DFT results

Cd₂Mg₃S₂Te₃ (No. 160), +1% isotropic strain within the (0001) plane
functional: hybrid DFT (HSE06)
a: 4.424 Å
lattice parameter c: 53.77 Å
density ρ: 4.069 g/cm³
mean nearest-neighbor separation: 2.662 Å
shortest Te nearest-neighbour distance: 2.753 Å
d_max from Te to its first coordination shell: 2.798 Å

9R-ZnS
functional: DFT (r2SCAN)
a: 3.808 Å
lattice parameter c: 28.07 Å
density ρ: 4.132 g/cm³
mean nearest-neighbor separation: 2.333 Å
experiment: a = 3.82, c = 28.08 Å (9R), density 4.13 g/cm³ (matraite (3R), calculated from cell for pure ZnS, X-ray)

TaWMo4 (Cmmm), -1% biaxial strain in the (010) plane
functional: DFT (r2SCAN)
a: 4.443 Å
b: 9.607 Å
lattice parameter c: 4.441 Å
density ρ: 13.12 g/cm³
mean nearest-neighbor separation: 2.725 Å
shortest Mo nearest-neighbour distance: 2.713 Å

Lu₂BiSbO₆ (No. 146)
functional: DFT-PBEsol
a: 5.964 Å
lattice parameter c: 14.93 Å
density ρ: 8.412 g/cm³
mean nearest-neighbor separation: 2.113 Å
shortest Sb nearest-neighbour distance: 2.064 Å
d_max from Sb to its first coordination shell: 2.064 Å

Ba2LaTaO6 (R-3), -2% biaxial strain in the (0001) plane
functional: DFT (r2SCAN)
a: 6.033 Å
lattice parameter c: 15.17 Å
density ρ: 7.192 g/cm³
mean nearest-neighbor separation: 2.167 Å
shortest O nearest-neighbour distance: 1.992 Å
d_max from O to its first coordination shell: 1.992 Å

Zr₂N₂Te (No. 194), +1% isotropic strain within the (0001) plane
functional: DFT (r2SCAN)
a: 3.742 Å
lattice parameter c: 13.98 Å
density ρ: 6.623 g/cm³
mean nearest-neighbor separation: 2.335 Å
shortest N nearest-neighbour distance: 2.143 Å
d_max from N to its first coordination shell: 2.196 Å

Mo₄Pt₃Ag (No. 35)
functional: DFT (r2SCAN)
a: 5.474 Å
b: 9.008 Å
lattice parameter c: 4.975 Å
density ρ: 14.58 g/cm³
mean nearest-neighbor separation: 2.734 Å

TiSe₂ (No. 186), -1.6% isotropic strain within the (0001) plane
functional: r2SCAN+D3(BJ)
a: 3.476 Å
lattice parameter c: 12.43 Å
density ρ: 5.257 g/cm³
mean nearest-neighbor separation: 2.532 Å
shortest Se nearest-neighbour distance: 2.531 Å
d_max from Se to its first coordination shell: 2.536 Å
experiment: unstrained TiSe2 (hexagonal, P-3m1): density 5.26 g/cm³

W₂OF₈ (No. 12), +3.6% isotropic strain within the (001) plane
functional: r2SCAN+rVV10
remark: doubtful: two programs disagree under rVV10
a: 6.091 Å
shortest F nearest-neighbour distance: 1.833 Å

CuGa₂AsS₂ (No. 119)
functional: hybrid DFT (HSE06)
a: 3.855 Å
lattice parameter c: 16.37 Å
density ρ: 4.669 g/cm³
mean nearest-neighbor separation: 2.348 Å
average distance from Cu to its 4 nearest neighbors: 2.332 Å

ZnIn₄N₄S (No. 160)
functional: DFT (r2SCAN)
a: 3.576 Å
lattice parameter c: 44.14 Å
density ρ: 6.244 g/cm³
mean nearest-neighbor separation: 2.139 Å
shortest N nearest-neighbour distance: 1.947 Å
d_max from N to its first coordination shell: 2.193 Å

Ga4AlN5 (I-4m2), at 2 GPa
functional: DFT (r2SCAN)
a: 3.158 Å
lattice parameter c: 22.29 Å
density ρ: 5.617 g/cm³
mean nearest-neighbor separation: 1.926 Å
shortest Al nearest-neighbour distance: 1.890 Å
d_max from Al to its first coordination shell: 1.890 Å

ZnWO₄ (No. 15)
functional: rVV10
a: 6.541 Å
b: 12.69 Å
lattice parameter c: 4.827 Å
density ρ: 6.995 g/cm³
mean nearest-neighbor separation: 1.867 Å
interaxial angle β in the conventional cell: 132.1 °
experiment: ZnWO4 (P2/c): density 7.87 g/cm³

Pt₂Ni₂CuRu₃ (No. 69), +1% isotropic strain within the (001) plane
functional: DFT-PBEsol
a: 7.373 Å
b: 7.454 Å
lattice parameter c: 7.568 Å
density ρ: 13.96 g/cm³
mean nearest-neighbor separation: 2.621 Å
shortest Ru nearest-neighbour distance: 2.621 Å

Ti₄N₃ (No. 65)
functional: DFT (r2SCAN)
a: 5.956 Å
b: 8.405 Å
lattice parameter c: 2.999 Å
density ρ: 5.165 g/cm³
mean nearest-neighbor separation: 2.074 Å

Ga4SbAsBi2 (I-4)
functional: DFT (r2SCAN)
a: 6.129 Å
lattice parameter c: 12.20 Å
density ρ: 6.473 g/cm³
mean nearest-neighbor separation: 2.572 Å